## CuNiP2O7 (C2)
r2SCAN+U and HSE06 results
remark: signs depend on the cell's orientation
piezo constant e34: -1.41 C/m2
piezo constant e36: -0.19 C/m2

## Ac2CN2S2 (C2/m), temp. 300 K
DFT (r2SCAN) results
median free path of the heat carriers: 53 nm
median vg of heat-carrying phonons: 2.1 km s⁻¹
median phonon lifetime (heat-carrying modes): 24 ps